First-principles data

* Cd$_{2}$ZnSe$_{3}$ in Imm2: r2SCAN+rVV10 flatness of the crystal's equilibrium form 1.008
* Ag$_{2}$HgGeTe$_{2}$Se$_{2}$ in C2: r2SCAN+rVV10 (remark: with most of the surface rearranged) flatness of the crystal's equilibrium form 1.12, Wulff area fraction of the main facet family 27 %, ⟨γ⟩_Wulff 0.374 J/m2
* CaZr$_{4}$O$_{9}$ in C2/m: DFT-r2SCAN flatness of the crystal's equilibrium form 1.03, Wulff area fraction of the main facet family 24 %, ⟨γ⟩_Wulff 1.07 J/m2, sphericity Ψ of the equilibrium particle shape 0.89
* Ge3TeSe2 in P3m1: r2SCAN+rVV10 flatness of the crystal's equilibrium form 1.09
* Cu$_{2}$MgSiSe$_{4}$ in Pmn2$_{1}$: r2SCAN+rVV10 flatness of the crystal's equilibrium form 1.43, Wulff area fraction of the main facet family 36 %, ⟨γ⟩_Wulff 0.465 J/m2
* BaAg$_{2}$SnS$_{4}$ in I222: r2SCAN+rVV10 flatness of the crystal's equilibrium form 1.02, Wulff area fraction of the main facet family 25 %
* ScPuO$_{4}$ in R-3m: DFT-r2SCAN flatness of the crystal's equilibrium form 1, formation energy of a 5 nm nanoparticle -3.293 eV atom⁻¹
* Zr$_{15}$GeO$_{32}$ in P1: DFT-r2SCAN flatness of the crystal's equilibrium form 1.1, Wulff area fraction of the main facet family 23 %
* SrZnB$_{2}$O$_{5}$ in C2: r2SCAN+rVV10 flatness of the crystal's equilibrium form 1.468, ⟨γ⟩_Wulff 1.07 J/m2
* Cu$_{2}$ZnSiTe$_{2}$Se$_{2}$ in C2: r2SCAN+rVV10 flatness of the crystal's equilibrium form 1.1, Wulff area fraction of the main facet family 24 %
* wurtzite-stannite Cu2HgGeS4 in Pmn21: r2SCAN+rVV10 flatness of the crystal's equilibrium form 1.248, Wulff area fraction of the main facet family 45 %, ⟨γ⟩_Wulff 0.48 J/m2
* ordered CdTe$_{0.2}$Se$_{0.8}$ in R3m: r2SCAN+rVV10 flatness of the crystal's equilibrium form 1, ⟨γ⟩_Wulff 0.434 J/m2, sphericity Ψ of the equilibrium particle shape 0.90